Computed values

ScVP2O8 in C2/m, neutral O vacancy (site 3 of 3), 36-atom cell by r²SCAN => mean outward shift of the defect site's first shell of neighbours -0.189 Å, largest shift of a host atom 0.202 Å
Al2 C2 Nb1 Ti3 in P3m1, V(Ti)[0] (site 2 of 3), 32-atom simulation cell by r²SCAN => mean outward shift of the defect site's first shell of neighbours 0.090 Å, largest shift of a host atom 0.091 Å
CrWN2 in Cm, neutral Cr-on-N antisite (site 1 of 2), 32-atom cell by PBEsol => mean outward shift of the defect site's first shell of neighbours 0.148 Å, largest shift of a host atom 0.481 Å
calcium tungstate (CaWO4) in C2/c, V(O)[0], 24-atom simulation cell by r²SCAN => mean outward shift of the defect site's first shell of neighbours 0.028 Å, largest shift of a host atom 0.163 Å
Mg3 Sc1 Zn8 in P3m1, V(Mg)[0] (next to 4 Mg and 12 Zn), 36-atom simulation cell by r²SCAN => mean outward shift of the defect site's first shell of neighbours -0.033 Å, largest shift of a host atom 0.182 Å
Bi1 Mg1 Pd5 in P4/mmm, V(Mg)[0], 28-atom simulation cell by r²SCAN => mean outward shift of the defect site's first shell of neighbours -0.034 Å, largest shift of a host atom 0.050 Å
Nb1 Ni1 O4 in I4_1md, V(O)[0] (next to 1 Nb and 2 Ni), 36-atom simulation cell by r²SCAN => mean outward shift of the defect site's first shell of neighbours 0.234 Å, largest shift of a host atom 0.436 Å
CaHf4S8 in R-3m, neutral Hf vacancy (site 1 of 2), 26-atom cell by r²SCAN => mean outward shift of the defect site's first shell of neighbours -0.020 Å, largest shift of a host atom 0.238 Å
Ga2 In9 Sn1 in Pmmm, V(In)[0] (site 6 of 6), 24-atom simulation cell by r²SCAN => mean outward shift of the defect site's first shell of neighbours -0.121 Å, largest shift of a host atom 0.653 Å
Al3 Cu2 Hf2 Ni1 Sc1 in Amm2, Al(Ni)[0], 36-atom simulation cell by r²SCAN => mean outward shift of the defect site's first shell of neighbours 0.106 Å, largest shift of a host atom 0.164 Å
Ag1 Al1 Ca1 Y1 in F-43m, Al(Ag)[0], 32-atom simulation cell by r²SCAN => mean outward shift of the defect site's first shell of neighbours 0.015 Å, largest shift of a host atom 0.027 Å
Hf4NbC2N3 in Cm, neutral Hf vacancy (site 2 of 4), 30-atom cell by r²SCAN => mean outward shift of the defect site's first shell of neighbours 0.115 Å, largest shift of a host atom 0.156 Å